DFT results

r2SCAN+rVV10 predicts that Rb₃TaPo₂S₂ (#42) has an electron mass (along b) of 0.57 m_e, an electron mass (along a) of 1.5 m_e and an electron mass (along c) of 2.5 m_e. r2SCAN gives Li₂NpGeSe₄ (#10) an energy of formation of -1.20 eV per atom.